Computed values

Compound; Symmetry; System; experiment; Theory; Remark; E_surf [J/m^2]
tetragonal ordered InP0.6As0.4; I-4m2; (100) facet, 4.3 Å thin film; -; TPSS; doubtful: it includes the strain energy of another functional's geometry; 0.42
hexagonal PbCd; P-6m2; (11-20) facet, 6.8 Å thin film; -; WC; doubtful: it includes the strain energy of another functional's geometry; 0.32
trigonal GaInNAs; P3m1; (11-20) facet, 7.2 Å thin film; -; PBEsol; -; -0.08
orthorhombic SnNi3; Pmmn; (100) facet, 4.2 Å thin film; -; MACE-MPA-0 (machine-learned potential); -; 1.26
theta-alumina; C2/m; (100) facet, 11.5 Å thin film; Al2O3 (phase not stated): mean surface energy 0.905 J/m² (face); revPBE+D3(BJ); doubtful: it includes the strain energy of another functional's geometry; 1.19
PbCl2-type barium chloride; -; (010) facet, 9.4 Å thin film; -; PET-OMAD-S (machine-learned potential); -; 0.27
MgZnSe2; P63mc; (10-10) surface, 3.6 Å film; -; PBE; -; 0.28
wurtzite cadmium oxide; P63mc; (10-10) facet, 6.3 Å thin film; CdO (Fm-3m): mean surface energy 0.5 J/m² (rough surface enthalpy from heat of dissolution of powder, heat of solution calorimetry); MACE-MPA-0+D3(BJ) (machine-learned potential); -; 0.89
α-tantalum hemicarbide; P-3m1; (10-10) facet, 8.0 Å thin film; -; PBEsol; -; 3.94
B1 lithium chloride; -; (110) facet, 7.2 Å thin film; -; SevenNet-l3i5 (machine-learned potential); -; 0.28
ilmenite-type zinc metagermanate; -; (11-20) facet, 5.0 Å thin film; -; r2SCAN; doubtful: it includes the strain energy of another functional's geometry; 1.26
ThSi2-type barium digermanide; -; (110) facet, 10.0 Å thin film; -; PBEsol; -; 0.60
CsCl-type CsI; Pm-3m; (110) surface, 9.6 Å film; -; RPBE+D3(BJ); doubtful: it includes the strain energy of another functional's geometry; 0.45
TiWRuCu; P4mm; (110) surface, 4.4 Å film; -; AM05; doubtful: it includes the strain energy of another functional's geometry; 2.27
orthorhombic ordered Hf0.5Ti0.5Si; Pmn21; (100) facet, 5.5 Å thin film; -; RPBE; doubtful: it includes the strain energy of another functional's geometry; 1.75
HfZrO4; P21/c; (001) surface, 5.4 Å film; -; revTPSS; doubtful: it includes the strain energy of another functional's geometry; 1.31
monoclinic NiFe2; C2/m; (100) facet, 6.1 Å thin film; -; PBE; doubtful: it includes the strain energy of another functional's geometry; 1.99
PtPd3Ni2Si3; Amm2; (010) surface, 15.8 Å film; -; PBEsol; -; 2.14
PbTi3; P63/mmc; (0001) surface, 7.0 Å film; -; EAM (force field); -; 0.84
trigonal ordered ZnS0.5Se0.5; P3m1; (11-20) facet, 9.9 Å thin film; -; Stillinger-Weber (force field); -; 1.04
Sc3InN4; C2/m; (010) surface, 8.0 Å film; -; PET-OMAD-S+D3(BJ) (machine-learned potential); -; 3.20
rhombohedral ordered Hf0.5Zr0.5C; R-3m; (11-20) facet, 4.9 Å thin film; -; PBEsol; -; 3.80
chalcopyrite copper aluminum disulfide; -; (110) facet, 3.8 Å thin film; -; r²SCAN+D3(BJ); doubtful: it includes the strain energy of another functional's geometry; 0.66
perovskite barium zirconium sulfide; Pnma; (100) facet, 3.5 Å thin film; -; r2SCAN; -; 0.89
orthorhombic PtSi; Pnma; (010) surface, 5.4 Å film; -; PBEsol; -; 1.70
MnP-type CrP; Pnma; (001) surface, 8.8 Å film; -; PBEsol; doubtful; 2.66
monoclinic PdPtSi; C2/m; (100) facet, 9.8 Å thin film; -; PBEsol; -; 1.38
NiB; Cmcm; (100) surface, 7.2 Å film; -; PBE; doubtful: it includes the strain energy of another functional's geometry; 2.20
trigonal In3NAs2; P3m1; (11-20) facet, 6.0 Å thin film; -; r²SCAN+D3(BJ); doubtful: it includes the strain energy of another functional's geometry; 0.61
AgCuAl; R3m; (11-20) surface, 4.3 Å film; -; EAM (force field); -; 1.33
orthorhombic titanium dioxide; Pnma; (001) facet, 18.0 Å thin film; TiO2 (rutile, P42/mnm): mean surface energy 2.2 J/m² (calorimetry); r2SCAN; -; 0.86
tetragonal ZrCo2Si2; I4/mmm; (100) facet, 7.4 Å thin film; -; PBE; doubtful: it includes the strain energy of another functional's geometry; 2.72